First-principles data

| Crystal | Symmetry | System | Theory | Remark | Result |
|---|---|---|---|---|---|
| intermetallic V3Cr5 | P4/mmm | neutral Cr monovacancy (next to 9 Cr and 5 V), 32 atoms per supercell | HSE12s | - | density of states within about 0.4 eV of the Fermi level 0.645 states/eV per atom |
| barium platinum nickel germanide Ba2Pt4NiGe3 | P-4m2 | neutral Ge monovacancy (5-fold site), vs. pure elements, 30 atoms/cell | HSE | doubtful: it includes the strain energy of another functional's geometry | defect formation energy 1.28 eV |
| rhodium zinc germanide Rh2ZnGe | Fm-3m | (1 1 0) face, 4.2 Å thick | PBEsol+DMFT | - | calculated band gap 0.00 eV |
| intermetallic Mg4Pt2PdAu | R-3m | - | SCAN | - | density of states within about 0.4 eV of the Fermi level 0.316 states/eV per atom |
| intermetallic Y5Ir4Ni | P4/mmm | (1 1 0) face, 9.4 Å thick | GGA-PBEsol | - | work function 3.58 eV |
| Hf3Zr2Se6Te4 | P3m1 | vanadium substitutional on Zr (site 1 of 2), 1/6 substitution | GGA-PBEsol | - | density of states within about 0.4 eV of the Fermi level 0.255 states/eV per atom; spin polarisation near the Fermi level 23.53 %; net spin moment of the cell 1.459 μB; largest spin moment on one atom 1.948 μB |
| Tl6SBr4 | P4/mnc | Pb substitutional on Tl (site 1 of 2), 1/24 substitution | MS1 | doubtful | net spin moment of the cell 0.496 μB; largest spin moment on one atom 0.049 μB |
| Al6S2OSe6 | Imm2 | - | r²SCAN | - | energy of formation -1.27 eV per atom |
| intermetallic PtPd3Ag2 | P21/m | (0 0 1) face, 8.4 Å thick | GGA-PBEsol | - | density of states within about 0.2 eV of the Fermi level 1.141 states/eV per atom |
| Mg3Cd4Se2Te5 | P1 | Ga substitutional on Cd (site 1 of 4), 1/8 substitution | GGA-PBEsol | - | substitution energy 0.95 eV |
| barium silver bismuth telluride BaAgBiTe3 | P21/m | (0 1 0) face, 9.0 Å thick | r²SCAN | - | calculated band gap 1.33 eV |
| CoSeS | P213 | (0 0 1) face, 8.3 Å thick | PBEsol+DMFT | - | calculated band gap 0.00 eV |
| L12 trinickel silicide | - | Rh substitutional on Ni, 1/24 substitution | r²SCAN | - | density of states within about 0.4 eV of the Fermi level 0.643 states/eV per atom |
| Ruddlesden-Popper barium orthostannate | - | Cd substitutional on Sn, 1/5 substitution | DFT-LDA | - | calculated widest gap near the Fermi level 2.487 eV; calculated gap between filled and empty levels 0.000 eV |
| W4Se3Te5 | Cm | - | PET-OMat-S (machine-learned potential) | doubtful: it includes the strain energy of another functional's geometry | energy of formation -0.23 eV per atom |
| Ga3SiCN3 | Pm | neutral Si interstitial, 32-atom cell | r²SCAN | - | calculated gap between filled and empty levels 0.919 eV |
| intermetallic Zr5TaZn4 | P4/mmm | (1 1 0) face, 9.4 Å thick | MACE-MPA-0 (machine-learned potential) | - | surface energy 1.59 J/m² |
| niobium tantalum carbide Nb3TaC3 | Cmcm | - | HSEsol | - | density of states within about 0.4 eV of the Fermi level 0.356 states/eV per atom |
| mullite-type Bi2Fe4O9 | - | N substitutional on O (site 3 of 4), 1/18 substitution | GGA-PBEsol | not the ground state; doubtful: the moment doesn't fit the electron count, so bands are partly filled on this k-mesh | density of states within about 0.4 eV of the Fermi level 0.536 states/eV per atom; spin polarisation near the Fermi level -29.08 %; net spin moment of the cell 14.75 μB; largest spin moment on one atom 3.336 μB |
| intermetallic LaPdGa | P31m | Al substitutional on Ga, 1/9 substitution | r²SCAN | - | lattice constant a 7.292 Å; lattice constant c 4.242 Å; mean distance from the doped site to its 6 nearest neighbours 2.774 Å; change in volume per atom 0.168 % |
| IrNi3CuAl5 | P4mm | (110) surface, 6.2 Å film | r²SCAN | - | density of states within about 0.2 eV of the Fermi level 0.441 states/eV per atom |
| LaLuTa2O8 | P2 | W substituting for Ta (site 2 of 2), 1 in 4 | PBE0 | - | calculated widest gap near the Fermi level 2.909 eV; calculated gap between filled and empty levels 2.757 eV; net spin moment of the cell 1 μB; largest spin moment on one atom 0.726 μB |
| ZnIn2S2Se2 | P1 | As substitutional on Se (site 2 of 2), 1/10 substitution | r²SCAN+D4 | doubtful: it includes the strain energy of another functional's geometry | substitution energy 1.84 eV |
| CsRbCdHgSb2 | P3m1 | neutral H interstitial, 24-atom cell | TM | - | calculated gap between filled and empty levels 0.000 eV |